According to LDA, a sheet of 2H-WTe2 in P63/mmc (4 layers) has a computed band gap E_g of 0.87 eV. Experimentally, WTe2 (1T') has a band gap of 0.06 eV (monolayer, film, epitaxial, approximate, spin-orbit gap, STS and ARPES).
At the PBE+D3 level, K4NaAgCl6 in Cmmm (remark: doubtful: it includes the strain energy of another functional's geometry) shows a ΔH_mix relative to K2NaCl3 (I4/mmm) and K2AgCl3 (I4/mmm) of 0.120 meV atom⁻¹.
At the r2SCAN level, PtSeTe(11-20) in P3m1 (3.9 Å film) shows a computed lowest direct bandgap of 1.183 eV.
At the TPSS level, HfZr4TaNbN7 in Cm shows a near-Fermi-level density of states (DOS, window half-width ≈ 0.4 eV) of 0.332 states/eV per atom.